Calculated properties

transition state 2 of the aqueous-phase In(OH)F(H<sub>2</sub>O)-OIn(OH)<sub>2</sub>(H<sub>2</sub>O) + H<sub>3</sub>PO<sub>4</sub> reaction (In–O scission, cluster model of In<sub>2</sub>O<sub>3</sub>), 3 further explicit waters, etchant at 1 mol/L, a path on which the metal first binds the new group; at this point: In-O breaks | ωB97M-V/SMD//B3LYP-D4 | Wiberg bond index (WBI) for the In-O bond to the departing group 0.10 | IAO charge on the central In atom 1.62 e | leaving-oxygen IAO charge -0.91 e
the intermediate in the aqueous cleavage of the In-O bond of In(OH)2(H2O)-OSn(OH)3 (a cluster model of an oxide of In, Ga, Zn or Sn, such as IGZO or ITO) by HF with H3O⁺, 3 further explicit waters, etchant at 1 mol/L, its parts already together, a path on which the metal first binds the new group; at this point: with the bond whole and a new group other than water on the metal | ωB97M-V/SMD//B3LYP-D4 | Wiberg bond index (WBI) for the In-O bond to the departing group 0.38 | IAO charge on the central In atom 1.66 e | leaving-oxygen IAO charge -0.87 e | Wiberg bond order (WBO) of the new indium–fluorine bond 0.47